DFT results

| crystal | space group | system | functional | quadrupole coupling eQVzz/h of ¹⁴N [MHz] | net spin on the atom (in its Voronoi cell) [electrons] |
|---|---|---|---|---|---|
| wurtzite aluminum nitride | P63mc, no. 186 | B replacing Al complexed with Sc replacing Al, charge +1, spin 1/2, about Cs symmetry, nucleus: N with 3 Al at 1.89 to 1.93 Å, with the most spin | r2SCAN on HSE06 geometries | 5.48 | 0.785 |